DFT results

Q: What does r2SCAN give for Hf2Pt2InBi in I-42d?
A: The electrons per atom (filled shells, In 5p) is 2.5, the band centre from the valence band top (filled shells, In 5p) is -2.55 eV, the electrons per atom (filled shells, Bi 6s) is 1.6, the band centre from the valence band top (filled shells, Bi 6s) is -11.78 eV, the electrons per atom (filled shells, Bi 6p) is 3.5 and the band centre from the valence band top (filled shells, Bi 6p) is -3.65 eV.

Task: estimate the r2SCAN result for Sr2Mg3AgSn4 in P-4m2.
Answer: electrons per atom (filled shells, Ag 4d) 9.8, band centre from the Fermi level (filled shells, Ag 4d) -4.65 eV, electrons per atom (filled shells, Sn 5s) 1.7, band centre from the Fermi level (filled shells, Sn 5s) -7.18 eV, electrons per atom (filled shells, Sn 5p) 3.8 and band centre from the Fermi level (filled shells, Sn 5p) -2.08 eV

Task: estimate the r2SCAN result for Sc2CuGe2 in C2/m.
Answer: electrons per atom (filled shells, Sc 3d) 1.9, band centre from the Fermi level (filled shells, Sc 3d) -1.96 eV, electrons per atom (filled shells, Cu 3d) 9.7, band centre from the Fermi level (filled shells, Cu 3d) -3.84 eV, electrons per atom (filled shells, Ge 4s) 1.4 and band centre from the Fermi level (filled shells, Ge 4s) -9.22 eV

Q: What does r2SCAN give for CrPTe in P213?
A: The electrons per atom (filled shells, Te 5p) is 4.2 and the band centre from the valence band top (filled shells, Te 5p) is -3.08 eV.

Task: estimate the r2SCAN result for cubic RhPdAgSn in F-43m.
Answer: electrons per atom (filled shells, Sn 5s) 1.4, band centre from the Fermi level (filled shells, Sn 5s) -8.41 eV, electrons per atom (filled shells, Sn 5p) 2.7 and band centre from the Fermi level (filled shells, Sn 5p) -4.12 eV

Task: estimate the r²SCAN+rVV10 result for tetragonal Cs2PtCl4F2 in I4/mmm.
Answer: electrons per atom (filled shells, Cs 5p) 6.0, band centre from the valence band top (filled shells, Cs 5p) -6.04 eV, electrons per atom (filled shells, Pt 5d) 7.8, band centre from the valence band top (filled shells, Pt 5d) -3.23 eV, electrons per atom (filled shells, Cl 3p) 5.4 and band centre from the valence band top (filled shells, Cl 3p) -1.78 eV

Q: What does r2SCAN give for hexagonal La3RhGa3Ge2 in P-62m?
A: The electrons per atom (filled shells, Ge 4p) is 2.7 and the band centre from the Fermi level (filled shells, Ge 4p) is -2.17 eV.

Task: estimate the r²SCAN+rVV10 result for orthorhombic Ba2BiSbTe5 in Cmc2_1.
Answer: electrons per atom (filled shells, Ba 5p) 6.0, band centre from the Fermi level (filled shells, Ba 5p) -14.18 eV, electrons per atom (filled shells, Bi 6s) 2.0, band centre from the Fermi level (filled shells, Bi 6s) -11.77 eV, electrons per atom (filled shells, Bi 6p) 2.5 and electrons per atom (filled shells, Sb 5s) 1.9

Q: What does r2SCAN give for tetragonal BaAuSn3 in I4mm?
A: The electrons per atom (filled shells, Ba 5p) is 6.0, the band centre from the Fermi level (filled shells, Ba 5p) is -14.39 eV, the electrons per atom (filled shells, Au 5d) is 9.6, the band centre from the Fermi level (filled shells, Au 5d) is -5.25 eV, the electrons per atom (filled shells, Sn 5s) is 1.6 and the band centre from the Fermi level (filled shells, Sn 5s) is -7.34 eV.

Q: What does r²SCAN+rVV10 give for 1T-ZrSe2 in P-3m1?
A: The electrons per atom (filled shells, Zr 4d) is 2.7, the electrons per atom (filled shells, Se 4p) is 4.5 and the band centre from the valence band top (filled shells, Se 4p) is -2.53 eV.

Task: estimate the r2SCAN result for orthorhombic Pd5Pt6Ga in Immm.
Answer: electrons per atom (filled shells, Pd 4d) 9.2, band centre from the Fermi level (filled shells, Pd 4d) -2.82 eV, electrons per atom (filled shells, Pt 5d) 9.0, band centre from the Fermi level (filled shells, Pt 5d) -3.15 eV, electrons per atom (filled shells, Ga 4s) 1.1 and band centre from the Fermi level (filled shells, Ga 4s) -7.57 eV

Task: estimate the r2SCAN result for orthorhombic Sm2CuAs3O in Pnma.
Answer: electrons per atom (filled shells, Sm 5d) 1.8, band centre from the Fermi level (filled shells, Sm 5d) -3.61 eV, electrons per atom (filled shells, Cu 3d) 9.7, band centre from the Fermi level (filled shells, Cu 3d) -3.06 eV, electrons per atom (filled shells, As 4s) 1.6 and band centre from the Fermi level (filled shells, As 4s) -11.12 eV

Task: estimate the r2SCAN result for monoclinic Li3CeU2S6 in C2/m.
Answer: electrons per atom (filled shells, Ce 5d) 1.8, electrons per atom (filled shells, Ce 4f) 1.2, band centre from the Fermi level (filled shells, Ce 4f) -0.63 eV, electrons per atom (filled shells, U 6d) 2.1, electrons per atom (filled shells, U 5f) 3.1 and band centre from the Fermi level (filled shells, U 5f) -0.79 eV

Q: What does r²SCAN+rVV10 give for triclinic C22H24O16Pr2 in P-1?
A: The electrons per atom (filled shells, O 2p) is 4.8 and the band centre from the valence band top (filled shells, O 2p) is -3.18 eV.

Q: What does r2SCAN give for rhombohedral YSc2Pd4Ga in R-3m?
A: The electrons per atom (filled shells, Y 4d) is 2.0, the band centre from the Fermi level (filled shells, Y 4d) is -2.29 eV, the electrons per atom (filled shells, Sc 3d) is 1.7, the band centre from the Fermi level (filled shells, Sc 3d) is -2.43 eV, the electrons per atom (filled shells, Pd 4d) is 9.3 and the band centre from the Fermi level (filled shells, Pd 4d) is -3.54 eV.

Task: estimate the r²SCAN+rVV10 result for trigonal LiTaCl6 in P-31m.
Answer: electrons per atom (filled shells, Ta 5d) 3.3, electrons per atom (filled shells, Cl 3p) 5.4 and band centre from the valence band top (filled shells, Cl 3p) -1.71 eV